Calculated properties

Crystal & Space group & Case & Functional & Result \\
\hline
tetragonal CaRuAl$_{2}$ & #123 & - & SOGGA11 & density of states within about 0.2 eV of the Fermi energy 0.349 states/eV per atom; average band velocity magnitude at E$_{F}$ 4.685 10⁵ m/s; modulus of rigidity (Hill average) 52.59 GPa; E$_{VRH}$ 126.8 GPa; C11 163.4 GPa; C12 41.52 GPa \\
KCuH2 & C2/m & +3% uniaxial strain along [001], other dimensions held & PET-MAD-S 1.6+D3(BJ) (machine-learned potential) & E$_{strained}$ − E$_{unstrained}$ 1.960 meV atom⁻¹; σ$_{uniaxial}$ (tensile > 0) 1.325 GPa \\
orthorhombic Co$_{3}$In$_{2}$Ge & #65 & - & hybrid DFT (HSE06) & computed E$_{g}$ 0.0 eV \\
rutile VO2 & P42/mnm & at 5 GPa & DFT-PBEsol & net magnetic moment μ 0.3 Bohr magnetons per atom \\